DFT results

crystal  symmetry  system  functional  remark  result
CdHgTe2  -  (001) film, about 12 Å thick (on the ordered crystal's own axes), with S for the outermost Te  GGA-PBEsol  -  mean distance to the nearest neighbour 2.671 Å; height between the outermost atoms 9.037 Å; distance from a replaced site to the nearest atom of the rest of the film 2.546 Å
(101) TlSe-type KInS₂ surface  -  film thickness 12.6 Å  HSE  -  mean distance to the nearest neighbour 2.633 Å; distance between the film's outermost nuclei 11.22 Å; shortest distance between two atoms 2.360 Å
(100) CoNbGe₂ surface  No. 129  film thickness 9.2 Å  r²SCAN  -  mean distance to the nearest neighbour 2.472 Å; distance between the film's outermost nuclei 7.697 Å; shortest distance between two atoms 2.282 Å
(010) In₃Ga₂P₄Sb surface  No. 8  film thickness 8.2 Å  HSE  -  mean distance to the nearest neighbour 2.448 Å; distance between the film's outermost nuclei 7.199 Å; shortest distance between two atoms 2.318 Å
HfZrMo  -  (100) slab, about 8 Å thick, with niobium in place of the outermost zirconium  GGA-PBEsol  -  mean distance to the nearest neighbour 2.686 Å; height between the outermost atoms 6.482 Å; distance from a replaced site to the nearest atom of the rest of the film 2.567 Å
U3O8  P-62m  (10-10) surface, 11.7 Å film  GGA-PBEsol  -  mean distance to the nearest neighbour 2.056 Å; distance between the film's outermost nuclei 10.46 Å; shortest distance between two atoms 1.963 Å
ScZrCu4Ga2  P-6m2  (11-20) surface, 8.3 Å film  r²SCAN  -  mean distance to the nearest neighbour 2.546 Å; distance between the film's outermost nuclei 6.341 Å; shortest distance between two atoms 2.470 Å
(100) Mn₂Ga₅ surface  No. 127  film thickness 4.3 Å  GGA-PBEsol  -  mean distance to the nearest neighbour 2.446 Å; distance between the film's outermost nuclei 4.201 Å; shortest distance between two atoms 2.443 Å
HgSb2  I41/amd  (110) surface, 6.2 Å film  r²SCAN  -  mean distance to the nearest neighbour 2.878 Å; distance between the film's outermost nuclei 4.081 Å; shortest distance between two atoms 2.816 Å
(010) CoNiCu₄ surface  No. 8  film thickness 3.7 Å  GGA-PBEsol  -  mean distance to the nearest neighbour 2.359 Å; distance between the film's outermost nuclei 2.424 Å; shortest distance between two atoms 2.109 Å
MgAg₃  -  (0001) slab, about 7 Å thick, with zinc in place of the outermost silver  GGA-PBEsol  -  mean distance to the nearest neighbour 2.805 Å; height between the outermost atoms 4.756 Å; distance from a replaced site to the nearest atom of the rest of the film 2.827 Å
(110) Ti₂RuAu surface  No. 123  film thickness 4.3 Å  r²SCAN  -  mean distance to the nearest neighbour 2.524 Å; distance between the film's outermost nuclei 2.067 Å; shortest distance between two atoms 2.446 Å
WPt5  R32  (10-10) surface, 5.5 Å film  GGA-PBEsol  -  mean distance to the nearest neighbour 2.536 Å; distance between the film's outermost nuclei 4.315 Å; shortest distance between two atoms 2.422 Å
(001) CaRhBi surface  No. 62  film thickness 15.9 Å  r²SCAN  doubtful: the cells may differ in a second way, such as a distortion that only some of them made, so their differences needn't come from the stated change  mean distance to the nearest neighbour 2.803 Å; distance between the film's outermost nuclei 14.53 Å; shortest distance between two atoms 2.653 Å
(101) Ca₃Ag₂Zn surface  No. 123  film thickness 3.4 Å  r²SCAN  -  mean distance to the nearest neighbour 3.049 Å; distance between the film's outermost nuclei 3.285 Å; shortest distance between two atoms 2.995 Å
Ir₄Al  -  (100) slab, approximately 9 Å thick, {310} in cubic notation, with cobalt replacing the outermost iridium  GGA-PBEsol  -  mean distance to the nearest neighbour 2.573 Å; height between the outermost atoms 7.898 Å; distance from a replaced site to the nearest atom of the rest of the film 2.452 Å
(100) Ag₃PSe₄ surface  No. 31  film thickness 3.9 Å  r²SCAN  -  mean distance to the nearest neighbour 2.346 Å; distance between the film's outermost nuclei 3.787 Å; shortest distance between two atoms 2.217 Å
(100) Pb₄SnS₅ surface  No. 87  film thickness 4.6 Å  HSE  -  mean distance to the nearest neighbour 2.712 Å; distance between the film's outermost nuclei 3.709 Å; shortest distance between two atoms 2.637 Å
(100) Fe₂RhAu surface  No. 139  film thickness 3.8 Å  GGA-PBEsol  -  mean distance to the nearest neighbour 2.520 Å; distance between the film's outermost nuclei 2.430 Å; shortest distance between two atoms 2.469 Å
(010) IrSnTe₄ surface  No. 12  film thickness 4.1 Å  GGA-PBEsol  -  mean distance to the nearest neighbour 2.590 Å; distance between the film's outermost nuclei 2.519 Å; shortest distance between two atoms 2.517 Å
(100) Sc₂Pd₂Ga surface  No. 71  film thickness 4.3 Å  r²SCAN  -  mean distance to the nearest neighbour 2.634 Å; distance between the film's outermost nuclei 2.194 Å; shortest distance between two atoms 2.578 Å
(100) Ta₂WTiC₄ surface  No. 119  film thickness 6.6 Å  r²SCAN  -  mean distance to the nearest neighbour 2.121 Å; distance between the film's outermost nuclei 4.625 Å; shortest distance between two atoms 1.998 Å
(112̄0) CaHgBr₂ surface  No. 166  film thickness 6.2 Å  GGA-PBEsol  -  mean distance to the nearest neighbour 2.912 Å; distance between the film's outermost nuclei 4.284 Å; shortest distance between two atoms 2.720 Å
(101̄0) Nb₃CN₂ surface  No. 189  film thickness 8.9 Å  r²SCAN  -  mean distance to the nearest neighbour 2.152 Å; distance between the film's outermost nuclei 7.243 Å; shortest distance between two atoms 2.055 Å
(112̄0) PtPdAgB surface  No. 160  film thickness 6.1 Å  r²SCAN  -  mean distance to the nearest neighbour 2.219 Å; distance between the film's outermost nuclei 4.646 Å; shortest distance between two atoms 1.988 Å
(001) Al₁₂Si surface  No. 204  film thickness 3.8 Å  r²SCAN  -  mean distance to the nearest neighbour 2.740 Å; distance between the film's outermost nuclei 2.820 Å; shortest distance between two atoms 2.724 Å
(112̄0) Pt₂PdTe₆ surface  No. 162  film thickness 10.5 Å  r²SCAN  -  mean distance to the nearest neighbour 2.659 Å; distance between the film's outermost nuclei 9.092 Å; shortest distance between two atoms 2.651 Å
SrAg2GaGe  I4mm  (100) surface, 9.0 Å film  GGA-PBEsol  -  mean distance to the nearest neighbour 2.655 Å; distance between the film's outermost nuclei 6.748 Å; shortest distance between two atoms 2.448 Å
RhCo2Ni  I4/mmm  (100) surface, 5.4 Å film  r²SCAN  -  mean distance to the nearest neighbour 2.509 Å; distance between the film's outermost nuclei 3.648 Å; shortest distance between two atoms 2.494 Å
(010) SrPdNiAl₅ surface  No. 44  film thickness 10.8 Å  r²SCAN  -  mean distance to the nearest neighbour 2.520 Å; distance between the film's outermost nuclei 9.789 Å; shortest distance between two atoms 2.257 Å
(110) MgZrPdAg surface  No. 216  film thickness 4.6 Å  r²SCAN  -  mean distance to the nearest neighbour 2.749 Å; distance between the film's outermost nuclei 3.252 Å; shortest distance between two atoms 2.592 Å
(110) Hf₂Pd₃Ag surface  No. 99  film thickness 9.7 Å  r²SCAN  -  mean distance to the nearest neighbour 2.709 Å; distance between the film's outermost nuclei 7.486 Å; shortest distance between two atoms 2.653 Å